[r²SCAN] Ni₅Sn₂ (space group No. 123) (remark: without LO-TO splitting): highest-frequency Γ mode without LO–TO splitting = 258 cm⁻¹
[SevenNet-l3i5 (machine-learned potential)] Au₂Sc₃Zn (space group No. 123) (remark: without LO-TO splitting): highest-frequency Γ mode without LO–TO splitting = 214 cm⁻¹
[MACE-MPA-0 (machine-learned potential)] Sc2CoGa (space group P4/mmm) (remark: without LO-TO splitting): highest-frequency Γ mode without LO–TO splitting = 218 cm⁻¹
[MACE-MPA-0 (machine-learned potential)] Ni₇Sn₃ (space group No. 12) (remark: without LO-TO splitting): highest-frequency Γ mode without LO–TO splitting = 236 cm⁻¹
[GGA-PBEsol] AgCuZn4 (space group C2/m) (remark: without LO-TO splitting): highest-frequency Γ mode without LO–TO splitting = 204 cm⁻¹
[HSE] NiSi₄Ta₂Ti (space group No. 25) (remark: without LO-TO splitting): highest-frequency Γ mode without LO–TO splitting = 416 cm⁻¹
[HSE] BiCsS₂ (space group No. 160) (remark: without LO-TO splitting): highest-frequency Γ mode without LO–TO splitting = 253 cm⁻¹
[MACE-MPA-0 (machine-learned potential)] GeNiPdSiSr (space group No. 28) (remark: without LO-TO splitting): highest-frequency Γ mode without LO–TO splitting = 266 cm⁻¹
[r2SCAN+D3(BJ)] C4H3BrN2 (space group P21/c), at 2 GPa (remark: without LO-TO splitting): highest-frequency Γ mode without LO–TO splitting = 3196 cm⁻¹
[EAM (force field)] Al₂MgPt₅ (space group No. 139) (remark: doubtful: it relaxed to a cell whose proportions differ from the given one's by over 8%; without LO-TO splitting): highest-frequency Γ mode without LO–TO splitting = 381 cm⁻¹
[PET-OMat-S (machine-learned potential)] Mo8Co (space group I4/mmm) (remark: without LO-TO splitting): highest-frequency Γ mode without LO–TO splitting = 236 cm⁻¹
[PET-MAD-S 1.6 (machine-learned potential)] MAX-phase AlCHf₂ (remark: without LO-TO splitting): highest-frequency Γ mode without LO–TO splitting = 603 cm⁻¹
[r²SCAN] GaMn₄V₃ (space group No. 47) (remark: doubtful; without LO-TO splitting): highest-frequency Γ mode without LO–TO splitting = 286 cm⁻¹
[MACE-MPA-0 (machine-learned potential)] FeNiPd₂ (space group No. 123) (remark: without LO-TO splitting): highest-frequency Γ mode without LO–TO splitting = 216 cm⁻¹
[MACE-MPA-0 (machine-learned potential)] ScNi3Si2 (space group P6/mmm) (remark: without LO-TO splitting): highest-frequency Γ mode without LO–TO splitting = 397 cm⁻¹
[optB88-vdW] Cr₂InLuO₈ (space group No. 164) (remark: without LO-TO splitting): highest-frequency Γ mode without LO–TO splitting = 993 cm⁻¹
[MACE-MPA-0 (machine-learned potential)] AsC₄Hf₅ (space group No. 71) (remark: without LO-TO splitting): highest-frequency Γ mode without LO–TO splitting = 596 cm⁻¹
[MACE-MPA-0 (machine-learned potential)] Nb5Mn4Cu (space group P4/mmm) (remark: without LO-TO splitting): highest-frequency Γ mode without LO–TO splitting = 261 cm⁻¹
[GGA-PBEsol] CKNS (space group No. 57) (remark: without LO-TO splitting): highest-frequency Γ mode without LO–TO splitting = 2061 cm⁻¹
[PET-MAD-S 1.6 (machine-learned potential)] Au₄CaSb₂ (space group No. 166) (remark: without LO-TO splitting): highest-frequency Γ mode without LO–TO splitting = 168 cm⁻¹
[PET-OMat-S (machine-learned potential)] NiRuSn₂Sr (space group No. 129) (remark: without LO-TO splitting): highest-frequency Γ mode without LO–TO splitting = 201 cm⁻¹
[GGA-PBEsol] N₂O₅Zr₄ (space group No. 108), biaxial ε_∥ = -1%, (110) plane (remark: without LO-TO splitting): highest-frequency Γ mode without LO–TO splitting = 767 cm⁻¹
[MACE-MPA-0 (machine-learned potential)] Co₅Nb₂W (space group No. 44) (remark: without LO-TO splitting): highest-frequency Γ mode without LO–TO splitting = 225 cm⁻¹
[MACE-MPA-0 (machine-learned potential)] RuPt2AgRh4 (space group R-3m) (remark: without LO-TO splitting): highest-frequency Γ mode without LO–TO splitting = 168 cm⁻¹
[SevenNet-l3i5 (machine-learned potential)] AgKRbSb (space group No. 187) (remark: without LO-TO splitting): highest-frequency Γ mode without LO–TO splitting = 128 cm⁻¹
[SevenNet-l3i5 (machine-learned potential)] Cs₄CuKO₂Se (space group No. 123) (remark: without LO-TO splitting): highest-frequency Γ mode without LO–TO splitting = 623 cm⁻¹
[GGA-PBEsol] Ge₂Os₂Y (space group No. 139) (remark: without LO-TO splitting): highest-frequency Γ mode without LO–TO splitting = 275 cm⁻¹
[GGA-PBEsol] vacancy-ordered double perovskite Cl₆PtRb₂ (space group No. 225), biaxial ε_∥ = -0.5%, (001) plane (remark: without LO-TO splitting): highest-frequency Γ mode without LO–TO splitting = 339 cm⁻¹
[MACE-MPA-0 (machine-learned potential)] HfInPt (space group No. 189) (remark: without LO-TO splitting): highest-frequency Γ mode without LO–TO splitting = 188 cm⁻¹
[SevenNet-l3i5+D3(BJ) (machine-learned potential)] Al₅Ga₂P₇ (space group No. 160) (remark: without LO-TO splitting): highest-frequency Γ mode without LO–TO splitting = 430 cm⁻¹
[GGA-PBEsol] BaNbO₆ScSr (space group No. 146) (remark: without LO-TO splitting): highest-frequency Γ mode without LO–TO splitting = 801 cm⁻¹
[PET-OMat-S (machine-learned potential)] As₂PtU (space group No. 129) (remark: without LO-TO splitting): highest-frequency Γ mode without LO–TO splitting = 205 cm⁻¹